Simulation summary

Calculations on a free-standing 2D crystal of HfZrTiSe₆ (hafnium zirconium titanium selenide) with WC yield an ionization potential of 5.33 eV. Calculations on Ba2MgCl4I2 (I4/mmm) (at 1 GPa) with PET-MAD-S 1.6 (machine-learned potential) yield a volume of 35.7 Å³ per atom. Calculations on ordered AlP₀.₅As₀.₅ (R3m, #160) (+3.6% shear deformation between [0001] and [11̄00]) with MACE-MPA-0 (machine-learned potential) yield an energy relative to the unstrained cell of 3.010 meV/atom and a shear stress of 1.207 GPa. With EAM (force field), we obtain for L12 AuAg3 (Pm-3m) (remark: without LO-TO splitting) a highest zone-center phonon frequency of 172 cm⁻¹. Calculations on Ga2Al2BP5 (R3m) (-4.5% uniaxial strain along [11-20]) with PET-OMat-S+D3(BJ) (machine-learned potential) yield an energy relative to the unstrained cell of 17.06 meV/atom and a uniaxial stress, positive in tension of -6.672 GPa. With PBE, we obtain for AuMnSb (F-43m) (remark: not the ground state; without LO-TO splitting) a highest zone-center phonon frequency of 136 cm⁻¹. Calculations on L12 Ag₃In with LDA (remark: doubtful: it includes the strain energy of another functional's geometry) yield an energy relative to the P-6m2 structure of -95.39 meV/atom. Calculations on Sn2TiGeS4Se4 (C2) with SCAN yield a calculated smallest direct gap of 1.294 eV. With r²SCAN, we obtain for NbCoSi (niobium cobalt silicide) (P6̄2m, #189) (+3.38% shear deformation between [0001] and [11̄00]) a calculated band gap of 0.00 eV. Calculations on Sr₂HfPbO₆ (strontium hafnium lead oxide) (Fm3̄m, #225) (fixed Sr₂TiPbO₆ cell) with LAK yield a hole mass (harmonic mean over directions) of 1.234 m_e. With MACE-MPA-0 (machine-learned potential), we obtain for a free-standing 2D crystal of ordered W₀.₅Mo₀.₅Se₂ (+2% in-plane biaxial strain) a lowest optical phonon at the zone centre (negative if imaginary) of 95.97 cm⁻¹. With PBE, we obtain for SnGeGaSb₃Te₈ (Pm, #6) a volume of 30.7 Å³ per atom. With PBEsol, we obtain for TaNb₂C₃ (tantalum niobium carbide) (Cm, #8) a calculated band gap of 0.00 eV. With PBE, we obtain for PbCaSn₂O₆ (lead calcium tin oxide) (P4/mmm, #123) a mean electron effective mass of 0.23 electron masses. With optB88-vdW, we obtain for Ca3P2As4Cl4 (P3m1) (remark: doubtful) a density of states within about 0.4 eV of the Fermi level of 0.421 states/eV per atom. Calculations on Mn₂Fe₂PdNi₁₁ intermetallic (Amm2, #38) with PBEsol yield a volume of 11.0 Å³ per atom. With PBEsol, we obtain for GaAl₂P₃ (gallium aluminum phosphide) (I4̄m2, #119) (+2% biaxial strain parallel to (100), zero out-of-plane strain) (remark: without LO-TO splitting) a highest zone-center phonon frequency of 432 cm⁻¹. With WC, we obtain for AlGa₂N₃ (aluminum gallium nitride) (Cmc2₁, #36) ([010] axis strained uniaxially by +1.2%) an energy relative to the unstrained cell of 1.423 meV/atom and a uniaxial stress, positive in tension of 3.429 GPa. Calculations on CsNaF2 (P4/mmm) with LDA yield a volume of 20.3 Å³ per atom. Calculations on DyCrB₄ (dysprosium chromium boride) (Pbam, #55) with PBE (remark: 4f levels left out) yield a calculated gap between filled and empty bands at the mesh's k-points, which can be wider than the band gap (0 if under 0.1 eV) of 0.13 eV. Calculations on chalcopyrite AgGaSe2 (I-42d) with PBEsol+D3 (remark: doubtful: it includes the strain energy of another functional's geometry) yield a formation energy of -0.41 eV per atom. Experiment gives it a formation enthalpy of -239.4 kJ/mol (298 K, EMF). Calculations on WReS₄ (tungsten rhenium sulfide) (P6̄m2, #187) with rev-vdW-DF2 yield a net magnetic moment of 0.08 μB per atom. With PBEsol, we obtain for Nb₂ZrMoO₈ (niobium zirconium molybdenum oxide) (Pmm2, #25) ([010] axis strained uniaxially by -1.5%) a longest distance from O to its first shell of neighbours of 2.614 Å and a mean transverse strain of 0.413 %. With PBE, we obtain for ordered PtPdGe₀.₅Si₀.₅ (Cm, #8) (remark: doubtful: it includes the strain energy of another functional's geometry) a formation energy of -0.55 eV per atom.